compound; case; functional; remark; ²H NMR quadrupolar coupling parameter C_Q [MHz]; electric-field-gradient (EFG) asymmetry η
non-crystalline In–Ga–Zn oxide with [In]:[Ga]:[Zn] = 10:1:1; "H atom (of a hydroxyl; nearest O at 1.002 and 1.64 Å; its O has In at 2.12 Å (which has 6 O), In at 2.27 Å (5 O), In at 2.31 Å (6 O)) at interstitial H (charge +1; as a hydroxyl; nearest metals In at 2.7 Å, In at 2.7 Å, In at 2.8 Å, In at 2.8 Å and In at 2.9 Å)"; r2SCAN; "such values missed their lab check, which had only other elements; a learned potential made the glass"; 0.187; 0.02